First-principles data

* Ca3Cd6BiSb2 (C2/m): TM (remark: doubtful) near-Fermi-level density of states (DOS, window half-width ≈ 0.4 eV) 0.343 states/eV per atom